Simulation summary

- hydroxylated (-111) surface of monoclinic HfO2 with 2.3 terminal and 2.3 bridging OH groups per nm², O atom (in C5H9O2; bonded to C, and to Hf of the surface; one of 2 alike) of reacted tBuCOOH (split into C5H9O2 (on Hf) and H (on O)), surface concentration Γ = 0.76 nm⁻²: PBEsol ΔSCF on r2SCAN+rVV10 geometries (remark: not checked against measurements; other products may be lower) core-level O 1s binding-energy shift (relative to O bonded to C in gaseous tBuCOOH) -0.79 eV
- amorphous Ga2O3, O atom (neighbours Ga at 1.88 Å (which has 4 O), Ga at 1.88 Å (4 O), Ga at 1.97 Å (4 O); 2.52 Å from the defect) at an O vacancy holding one H (charge +1; as H on metal; the missing O was bonded to 3 Ga; nearest metals Ga at 1.7 Å, Ga at 1.9 Å, Ga at 2.5 Å, Ga at 3.1 Å and Ga at 3.5 Å): r2SCAN ΔSCF (remark: not checked against measurements; a learned potential made the glass; without the cell's charged background, about 0.2 eV higher per unit of positive charge) O 1s BE shift vs. mean O BE of the defect-free film 0.24 eV
- monoclinic HfO2(001) film on an amorphous SiO2 substrate, O atom (bonded to 3 Hf at 2.03 to 2.24 Å; 2.2 Å from the defect's centre; 2.9 Å into the monoclinic HfO2 from the interface) at an O vacancy (charge +2; 1.8 Å into the monoclinic HfO2 from the interface) in a stack: r2SCAN ΔSCF on HSE06 geometries (remark: atoms' shifts narrowly missed their lab check; one small model of the interface; atoms move off their sites) EB(O 1s) − mean EB(O 1s, interior of defect-free monoclinic HfO2) 0.58 eV
- amorphous form of InGaZnO4, O atom (neighbours Zn at 1.94 Å (which has 5 O), Ga at 2.00 Å (5 O), Zn at 2.05 Å (4 O), In at 2.11 Å (6 O); 2.43 Å from the defect) at interstitial H (charge -1; as H on metal; nearest metals Zn at 1.7 Å, Ga at 1.9 Å, In at 3.0 Å, In at 3.3 Å and Zn at 3.4 Å): HSE06 ΔSCF on r2SCAN geometries (remark: not checked against measurements; a learned potential made the glass; usually not the lowest form at this charge; without the cell's charged background, about 0.2 eV higher per unit of positive charge) O 1s BE shift vs. mean O BE of the defect-free film -0.57 eV
- non-crystalline Ga-Zn oxide of metal composition Ga:Zn = 1:1, O atom (of a hydroxyl; neighbours Ga at 1.93 Å (which has 5 O), Zn at 2.05 Å (5 O); H at 0.988 Å; 0.99 Å from the defect) at interstitial H (charge -1; as a hydroxyl; nearest metals Ga at 2.4 Å, Ga at 2.5 Å, Zn at 2.5 Å, Ga at 2.7 Å and Ga at 2.9 Å): r2SCAN ΔSCF (remark: a learned potential made the glass; metals trap two of the electrons, and in HSE06 such forms are almost never as stable as charge +1; includes a lasting rearrangement of the glass; without the cell's charged background, about 0.2 eV higher per unit of positive charge) O 1s BE shift vs. mean O BE of the defect-free film 0.99 eV
- α-cristobalite SiO2(101) with OSiMe3 and OH coverages of 2.4 and 2.4 nm⁻², O atom (in C5H10O2; bonded to H and C; accepting an H bond from O) of reacted tBuCOOH (turned into C6H13O2 (with CH3 from the slab, on Si)), surface concentration Γ = 0.61 nm⁻²: HSE06 ΔSCF on r2SCAN+rVV10 geometries (remark: not checked against measurements; one of several forms of this termination; other products may be lower) core-level O 1s binding-energy shift (relative to O bonded to H and C in gaseous tBuCOOH) -1.90 eV
- Si2N2O [Cmc21], O on N's site next to a vacancy of Si, charge -1, atom: O with 2 Si at 1.62 to 1.63 Å, part of the defect: HSE06 ΔSCF on r2SCAN geometries (remark: such values missed their lab check) O 1s core-level shift relative to the perfect crystal -0.28 eV
- SiO2/4H-SiC(11-20) structure after nitridation, O atom (bonded to 2 Si at 1.62 to 1.63 Å with an angle of 125°; 6.1 Å into the amorphous SiO2 from the interface) in a stack: HSE06 ΔSCF (remark: atoms' shifts narrowly missed their lab check; one small model of the interface) O 1s BE shift (reference: mean peak position inside the amorphous SiO2 film) -0.12 eV
- (010)-oriented monoclinic ZrO2 between two (001)-oriented TiN electrodes with O added at an areal density of 5.5 nm⁻², O atom (bonded to 3 Ti at 1.88 to 2.05 Å; bonded to the added Ti; 1.8 Å into the monoclinic ZrO2(010) from the electrode's outer plane) at Ti on Zr's site (3.0 Å into the monoclinic ZrO2(010) from the electrode's outer plane) in a stack: LAK ΔSCF on r2SCAN geometries (remark: atoms' shifts narrowly missed their lab check; one small model of the interface; the shift's zero is unsure by a few tenths of an eV) ΔEB(O 1s) with respect to the mean EB 3 to 5.5 Å from the metal in monoclinic ZrO2(010) without the defect -0.59 eV
- bare amorphous Al2O3, O atom (bonded to O and Al of the surface) of adsorbed atomic O, coverage 0.90 per nm²: HSE06 ΔSCF on r2SCAN+rVV10 geometries (remark: not checked against measurements; one small patch, and a learned potential made the glass; less sure, as electrons probably drifted into a level that the hole pulls down) ΔEB(O 1s) relative to O bound to 2 H in H2O(g) -2.42 eV
- a-In–Ga–Zn–O with cation ratio In:Ga:Zn = 4:1:1, O atom (neighbours Ga at 1.85 Å (which has 5 O), In at 2.03 Å (4 O), In at 2.14 Å (6 O)), quenched sample no. 2, free of defects: r2SCAN ΔSCF (remark: not checked against measurements; a learned potential made the glass) O 1s BE shift vs. mean O BE of the defect-free film 0.06 eV
- β-Si3N4 (0001) facet functionalized with NH2 at 6.0/nm² and NH at 6.0/nm², O atom (in a molecule with no bond to the surface; bonded to H and C; donating an H bond to N) of intact adsorbed HCOOH, surface concentration Γ = 0.67 nm⁻²: PBEsol ΔSCF on r2SCAN+rVV10 geometries (remark: not checked against measurements) ΔEB(O 1s) referenced to gas-phase HCOOH (O bonded to H and C) -3.68 eV
- HfO2/SiO2 on Si0.75Ge0.25(001) strained to Si, O atom (bonded to 2 Si at 1.59 to 1.67 Å with an angle of 138°; 3.4 Å from the defect's centre; 0.8 Å into the amorphous SiO2 from the Si0.75Ge0.25/SiO2 interface at the channel's lower face) at a Si dangling bond (backed by two Ge and one Si) (charge -1; 0.3 Å into the Si0.75Ge0.25 from the Si0.75Ge0.25/SiO2 interface at the channel's lower face) in a stack: PBEsol ΔSCF on HSE06 geometries (remark: atoms' shifts narrowly missed their lab check; one small model of the interface; the alloy is an ordered stand-in) O 1s chemical shift relative to the same atom in the absence of the defect -0.41 eV, O 1s binding-energy shift excluding final-state screening, vs. the same atom with no defect -0.38 eV, screening part of the defect-induced O 1s core-level shift (same atom, with vs. without the defect) -0.03 eV
- a-In–Ga–Zn–O with cation ratio In:Ga:Zn = 1:1:2, O atom (neighbours Ga at 1.87 Å (which has 4 O), Zn at 2.12 Å (4 O), Zn at 2.12 Å (4 O), In at 2.39 Å (6 O); 3.96 Å from the defect) at an O vacancy holding one H (charge +1; as H on metal; the missing O was bonded to 2 In and 2 Zn; nearest metals In at 1.9 Å, Zn at 2.5 Å, In at 2.6 Å, Zn at 3.0 Å and Zn at 3.4 Å): LAK ΔSCF on r2SCAN geometries (remark: not checked against measurements; a learned potential made the glass; without the cell's charged background, about 0.2 eV higher per unit of positive charge) O 1s BE shift vs. mean O BE of the defect-free film 0.07 eV
- amorphous In-Ga-Zn oxide (In:Ga:Zn = 5:1:6), O atom (neighbours Zn at 1.94 Å (which has 4 O), Zn at 2.01 Å (5 O), Zn at 2.04 Å (4 O), In at 2.05 Å (4 O)), defect-free, quenched sample 4: LAK ΔSCF on r2SCAN geometries (remark: not checked against measurements; a learned potential made the glass) O 1s BE shift vs. mean O BE of the defect-free film 0.25 eV
- a-In–Ga–Zn–O with cation ratio In:Ga:Zn = 4:2:3, O atom (of a hydroxyl; neighbours In at 2.13 Å (which has 5 O), Zn at 2.16 Å (4 O), In at 2.22 Å (5 O); H at 0.976 Å; 0.98 Å from the defect) at interstitial H (charge +1; as a hydroxyl; nearest metals In at 2.6 Å, In at 2.7 Å, Zn at 2.9 Å, In at 3.2 Å and In at 3.3 Å): r2SCAN ΔSCF (remark: a learned potential made the glass; without the cell's charged background, about 0.2 eV higher per unit of positive charge) O 1s BE shift vs. mean O BE of the defect-free film 1.84 eV